Task: estimate the DFT (r2SCAN) result for Ti4C2ON in R-3m.
Answer: distance between the nearest titanium and carbon atoms 2.08 Å, distance between the nearest titanium and nitrogen atoms 2.15 Å and distance between the nearest titanium and oxygen atoms 2.22 Å

Q: What does DFT (r2SCAN) give for TiW6Cr in P4/mmm?
A: The distance between the nearest tungsten and chromium atoms is 2.69 Å, the shortest W–W distance is 2.69 Å and the distance between the nearest titanium and tungsten atoms is 2.73 Å.

Q: What does DFT (r2SCAN) give for Ti7Nb3 in Immm?
A: The distance between the nearest titanium and niobium atoms is 2.67 Å and the shortest Ti–Ti distance is 2.77 Å.

Q: What does DFT (r2SCAN) give for NaEuRhH6 in F-43m?
A: The distance between the nearest rhodium and hydrogen atoms is 1.66 Å, the distance between the nearest europium and hydrogen atoms is 2.60 Å and the distance between the nearest sodium and hydrogen atoms is 2.60 Å.

Task: estimate the r2SCAN+U+rVV10 result for Cs3TlV2Cl9 in C2/m.
Answer: distance between the nearest vanadium and chlorine atoms 2.37 Å, distance between the nearest thallium and chlorine atoms 2.97 Å and distance between the nearest cesium and chlorine atoms 3.59 Å

Task: estimate the DFT (r2SCAN) result for CaRh2Al3 in Cmcm.
Answer: distance between the nearest rhodium and aluminum atoms 2.46 Å and distance between the nearest calcium and aluminum atoms 3.12 Å

Task: estimate the DFT (r2SCAN) result for CoAu2Zn8 in Immm.
Answer: distance between the nearest cobalt and zinc atoms 2.53 Å, shortest Zn–Zn distance 2.58 Å and distance between the nearest gold and zinc atoms 2.64 Å

Task: estimate the r2SCAN+rVV10 result for Cs2MgCdBr6 in R-3m.
Answer: distance between the nearest magnesium and bromine atoms 2.65 Å, distance between the nearest cadmium and bromine atoms 2.74 Å and distance between the nearest cesium and bromine atoms 3.83 Å

Task: estimate the DFT (r2SCAN) result for LiBaNpN3 in Cmcm.
Answer: distance between the nearest lithium and nitrogen atoms 1.96 Å, distance between the nearest neptunium and nitrogen atoms 2.19 Å and distance between the nearest barium and nitrogen atoms 2.82 Å

Task: estimate the r2SCAN+rVV10 result for Rb2Cd2Te2S in C2/m.
Answer: distance between the nearest cadmium and sulfur atoms 2.48 Å, distance between the nearest cadmium and tellurium atoms 2.86 Å and distance between the nearest rubidium and sulfur atoms 3.26 Å

Q: What does r2SCAN+rVV10 give for CoTh2Br2 in C2/m?
A: The distance between the nearest cobalt and thorium atoms is 2.66 Å and the distance between the nearest thorium and bromine atoms is 3.11 Å.

Q: What does r2SCAN+rVV10 give for C7H5BrO2 in C2/c?
A: The distance between the nearest hydrogen and oxygen atoms is 1.01 Å, the distance between the nearest carbon and hydrogen atoms is 1.08 Å, the distance between the nearest carbon and oxygen atoms is 1.23 Å, the shortest C–C distance is 1.38 Å and the distance between the nearest carbon and bromine atoms is 1.90 Å.

Q: What does DFT (r2SCAN) give for Hf10Ga3Sb3 in P-62m?
A: The shortest Hf–Hf distance is 2.73 Å, the distance between the nearest hafnium and gallium atoms is 2.79 Å and the distance between the nearest hafnium and antimony atoms is 2.84 Å.

Q: What does DFT (r2SCAN) give for YNb2B6 in P6/mmm?
A: The shortest B–B distance is 1.75 Å, the distance between the nearest niobium and boron atoms is 2.51 Å and the distance between the nearest yttrium and boron atoms is 2.55 Å.

Q: What does r2SCAN+rVV10 give for C17H10F5FeNO in P2_1?
A: The distance between the nearest iron and carbon atoms is 2.00 Å.

Q: What does DFT (r2SCAN) give for Ag8Al in I4/mmm?
A: The shortest Ag–Ag distance is 2.83 Å and the distance between the nearest silver and aluminum atoms is 2.86 Å.

Q: What does DFT (r2SCAN) give for Pb2AlSnS5 in Cmc2_1?
A: The distance between the nearest aluminum and sulfur atoms is 2.22 Å, the distance between the nearest tin and sulfur atoms is 2.60 Å and the distance between the nearest lead and sulfur atoms is 2.83 Å.

Task: estimate the r2SCAN+rVV10 result for Na3LaY2Se6 in C2/m.
Answer: distance between the nearest yttrium and selenium atoms 2.88 Å, distance between the nearest sodium and selenium atoms 2.95 Å and distance between the nearest lanthanum and selenium atoms 2.98 Å

Task: estimate the r2SCAN+U result for Ca2ZnFeO6 in R-3.
Answer: distance between the nearest iron and oxygen atoms 1.86 Å, distance between the nearest zinc and oxygen atoms 2.00 Å and distance between the nearest calcium and oxygen atoms 2.33 Å

Q: What does DFT (r2SCAN) give for Ni2RhZn2 in C2/m?
A: The distance between the nearest nickel and zinc atoms is 2.52 Å and the distance between the nearest nickel and rhodium atoms is 2.55 Å.

Q: What does r2SCAN+rVV10 give for AgSnGeTe3 in P2_1/m?
A: The distance between the nearest germanium and tellurium atoms is 2.71 Å, the distance between the nearest silver and tellurium atoms is 2.78 Å and the distance between the nearest tin and tellurium atoms is 3.03 Å.

Q: What does DFT (r2SCAN) give for Sc2NiGa5 in I4/mmm?
A: The shortest Ga–Ga distance is 2.82 Å, the distance between the nearest scandium and gallium atoms is 2.82 Å and the distance between the nearest scandium and nickel atoms is 2.82 Å.

Task: estimate the DFT (r2SCAN) result for Tl3BiPa2O9 in P-3m1.
Answer: distance between the nearest bismuth and oxygen atoms 2.12 Å, distance between the nearest protactinium and oxygen atoms 2.17 Å and distance between the nearest thallium and oxygen atoms 3.04 Å

Task: estimate the r2SCAN+rVV10 result for AuBi3 in P21/m.
Answer: distance between the nearest gold and bismuth atoms 2.87 Å